First-principles data

Calculations on a surface Co atom (bonded to 9 Co, and to O of the adsorbate; 0.1 Å above the adsorbate-free surface's top heavy atom; one of 3 alike) beside intact adsorbed OH on clean Co(0001) surface (surface coverage 1.19 nm⁻²) with PBEsol ΔSCF on r²SCAN+rVV10 geometries (remark: its calibration, in a metal, may not carry over; about the mean of a spin-split line) yield an E$_B$(Co 2p3/2) (E$_F$ = 0, calibrated to one experimental line) of 778.19 eV.